Computed values

Crystal	Symmetry	System	Method	Result
Al$_{3}$Ru$_{2}$	I4/mmm	vacancy-mediated Fe diffusion, Ru-site substitutional–vacancy pair, vacancy also on the Ru site	r²SCAN	magnetic moment of Fe (at the transition state) 2.00 μB; relaxation volume (at the transition state) 2.5 Å³; shortest Fe-Al distance (at the transition state) 2.49 Å; shortest Fe-Ru distance (at the transition state) 2.92 Å
molybdenum monophosphide	P-6m2	Fe interstitial	RPBE on r2SCAN geometries	magnetic moment of Fe 0.42 μB
vanadium aluminium carbide	P6$_{3}$/mmc	Fe diffusing interstitially	r²SCAN	magnetic moment of Fe (in the lowest state) 1.96 μB; relaxation volume (in the lowest state) 12.9 Å³; shortest Fe-Al distance (in the lowest state) 2.17 Å; shortest Fe-V distance (in the lowest state) 2.45 Å
AlNTi$_{2}$	P6$_{3}$/mmc	substitutional Fe impurity at the Ti site	RPBE on r2SCAN geometries	magnetic moment of Fe 2.35 μB
Ti2AlC	P63/mmc	Fe migration by the interstitial mechanism	RPBE on r2SCAN geometries	magnetic moment of Fe (in the lowest state) 1.72 μB
trimolybdenum silicide	Pm-3n	vacancy-mediated Fe diffusion, Mo-site substitutional–vacancy pair, vacancy also on the Mo site	optB86b-vdW on r2SCAN geometries	magnetic moment of Fe (in the lowest state) 1.11 μB
cobalt disilicide	Fm-3m	Fe diffusing interstitially	RPBE on r2SCAN geometries	magnetic moment of Fe (at the transition state) 1.54 μB